[LAK on r2SCAN geometries] amorphous InGaZnO4, In atom (with a share of the trapped electrons; neighbours O at 2.13, 2.15, 2.17 and 2.22 Å; nearest metal Ga at 2.74 Å; 5.53 Å from the defect) at interstitial H (charge -1; as a hydroxyl; nearest metals Ga at 2.5 Å, Ga at 2.7 Å, In at 2.7 Å, Zn at 2.7 Å and Ga at 2.8 Å) (remark: such values missed their lab check, which had only other elements; a learned potential made the glass; it may ionize in a larger cell; metals trap two of the electrons, and in HSE06 such forms are almost never as stable as charge +1; includes a lasting rearrangement of the glass): quadrupole coupling C_Q of ¹¹⁵In = 296 MHz, field-gradient asymmetry η = 0.26
[HSE06-D3(BJ)//r2SCAN+rVV10] amorphous SiO2 with 4.1 OH per nm², reaction O-SiHCl2* + H2O → O-SiHCl(OH)* + HCl (co-reactant's ligand exchange; following O-H* + SiHCl3 → O-SiHCl2* + HCl; the grafted Si is bonded to one O of the surface), 1.45 nm² cell (remark: r2SCAN+rVV10 missed its lab check on barriers; one patch of a glass that a learned potential made): activation barrier (from the adsorbed state) = 0.60 eV, transition-state energy (relative to the separated reactants) = 0.06 eV, reverse barrier (from the adsorbed products) = 0.64 eV, overall barrier (largest rise from any state to a later one, desorption included) = 0.60 eV
[harmonic transition-state theory on r2SCAN+rVV10//rev-vdW-DF2] surface reaction cyclo[C(CHCH2)CHCHCHCHCH](ads) → cyclo[C(CHCH)CHCHCHCHCH](ads) + H(ads) on Mo(110) (remark: the same calculation in rev-vdW-DF2 missed its lab check on barriers): log10 of the forward rate constant in s⁻¹ (200 °C) = 7.3, log10 of the forward rate constant in s⁻¹ (300 °C) = 8.4, log10 of the forward rate constant in s⁻¹ (400 °C) = 9.1, log10 of the backward rate constant in s⁻¹ (300 °C, per site at unit coverages) = 4.2, log10 of the reaction probability per collision from the gas (300 °C) = 0.0
[r2SCAN+rVV10] clean Ru(0001) surface, dichlorobis(cyclopentadienyl)hafnium adsorbed on a full inhibitor layer of acetylacetone (enol) (bound by Hacac → C5H7O2* + ½ H2; 2.5 per nm²), less one molecule per cell,, 1.57 nm² periodic slab model (remark: not checked against measurements): molecular adsorption energy (negative if bound) = -1.16 eV
[transition-state theory on r2SCAN+rVV10] OH-terminated amorphous HfO2 (6.7 OH nm⁻²), reaction Ru(dmbd)(CO)3 → Ru(dmbd)(CO)2* + CO (Ru(dmbd)(CO)3 = tricarbonyl(2,3-dimethylbutadiene)ruthenium), 1.19 nm² periodic slab, gas held at 10 Pa (remark: this method missed its lab check on sticking probabilities; one patch of a glass that a learned potential made; other bonds change too; the saddle may be that of another motion): log10 of the net rate per site in s⁻¹, ignoring competing reactions (150 °C) = -10.4, log10 of the net rate per site in s⁻¹, ignoring competing reactions (250 °C) = -8.7, log10 of the net rate per site in s⁻¹, ignoring competing reactions (350 °C) = -7.5, log10 of the net rate per site in s⁻¹, ignoring competing reactions (450 °C) = -6.6
[r2SCAN+rVV10] NH3 adsorbed on Si0.5Ge0.5(100), with OH on each dimer's Si and H on its Ge, on alternate sides of the row, coverage 0.82 per nm², intact (remark: not checked against measurements; one random arrangement of the alloy): adsorption energy (negative if bound) = -0.70 eV
[r2SCAN+rVV10//rev-vdW-DF2] CH3CH2C(O)CHCHC* → CH3CHC(O)CHCHC* + H* on Rh(211) (remark: the same calculation in rev-vdW-DF2 missed its lab check; the slab's lower magnetic state isn't used): activation barrier from the adsorbed reactant = 0.42 eV
[r2SCAN + SOC] RuSb [Pnma, #62] (remark: not checked against measurements): product ρλ of resistivity and mean free path (constant mean free path, along a) = 15.8 ×10⁻¹⁶ Ω m², product ρλ of resistivity and mean free path (constant mean free path, along b) = 9.34 ×10⁻¹⁶ Ω m², product ρλ of resistivity and mean free path (constant mean free path, along c) = 15.0 ×10⁻¹⁶ Ω m², product ρλ of resistivity and mean free path (constant mean free path, averaged over directions) = 12.7 ×10⁻¹⁶ Ω m²
[PBEsol on HSE06 geometries] wurtzite AlN [P63mc], vacancy of Al next to interstitial H, charge -1, spin 1/2, about Cs symmetry, nucleus: Al with 4 N at 1.87 to 1.90 Å, 1.87 Å from the atom with the most spin (remark: the isotropic part lacks core polarization): isotropic ²⁷Al hyperfine coupling a = -19.6 MHz, axial ²⁷Al hyperfine coupling b (A∥ = a + 2b) = 0.97 MHz
[r2SCAN + T-matrix and Boltzmann transport] cubic AlAs, C_Al, N_defect = 1e20 cm^-3, charge state -1, free-carrier scattering omitted (remark: this method missed its lab check on dopants that give free carriers): mean phonon-defect scattering rate from the mass change alone (0.5 THz) = 0.00062 ns⁻¹, mean phonon-defect scattering rate from the mass change alone (1 THz) = 0.011 ns⁻¹, mean phonon-defect scattering rate from the mass change alone (1.5 THz) = 0.062 ns⁻¹, mean phonon-defect scattering rate from the mass change alone (2 THz) = 0.26 ns⁻¹, mean phonon-defect scattering rate from the mass change alone (3 THz) = 2.6 ns⁻¹, mean phonon-defect scattering rate from the mass change alone (4 THz) = 3.7 ns⁻¹
[r2SCAN] c-Si, N_Si–Ge_Si pair, charge 0, C3v symmetry, atom: the defect's N, with 3 Si as neighbours: single-atom (Einstein) wavenumber (stiffest axis, with all other atoms held) = 595 cm-1, single-atom (Einstein) wavenumber (middle axis, with all other atoms held) = 589 cm-1, single-atom (Einstein) wavenumber (softest axis, with all other atoms held) = 312 cm-1
[r2SCAN+rVV10//rev-vdW-DF2] cyclo[CH(SiI3)CHCHCHCH]* -> (Cp)* + SiI3* on Ni/Si-terminated NiSi(111) (remark: the same calculation in rev-vdW-DF2 missed its lab check): activation barrier from the adsorbed reactant = 0.75 eV, energy of the transition state relative to the gas-phase reactant = -1.67 eV